When monoclinic AgBO₂ (C2/c, No. 15) is calculated with LDA, the bulk elastic modulus is 112 GPa.

We ran SevenNet-0 (machine-learned potential) on Cu3Al3SeS5 (P31m) and found that its bulk elastic modulus is 70 GPa.

We ran HSE06+D3(BJ) on Re2S3Te (Pm) and found that its bulk elastic modulus is 68 GPa.

We ran GGA-PBEsol on rhombohedral CaMg₂WO₆ (R3, No. 146) and found that its bulk elastic modulus is 129 GPa.

When Mg2Si2P3Sb (C2) is calculated with SevenNet-l3i5 (machine-learned potential), the bulk elastic modulus is 61 GPa.

We ran PET-OMat-S (machine-learned potential) on tetragonal Mg₂Sc₆FeCo₃ (I4mm, No. 107) and found that its bulk elastic modulus is 71 GPa.

When M'-LuTaO₄ (P2/c, No. 13) is calculated with GGA-PBEsol, the bulk elastic modulus is 148 GPa.

We ran GGA-PBEsol on orthorhombic Y₄S₃O₄ (Amm2, No. 38) and found that its bulk elastic modulus is 103 GPa.

We ran GGA-PBEsol on trigonal MoVRuC (P3̄m1, No. 164) and found that its bulk elastic modulus is 278 GPa.

When AlNbMo4 (P-3m1) is calculated with GGA-PBEsol, the bulk elastic modulus is 225 GPa.

When trigonal Ba₃S₂Te (P3̄m1, No. 164) is calculated with PET-OMAD-S+D3(BJ) (machine-learned potential), the bulk elastic modulus is 43 GPa.

When CsNO2 (C2) is calculated with GGA-PBEsol, the bulk elastic modulus is 14 GPa.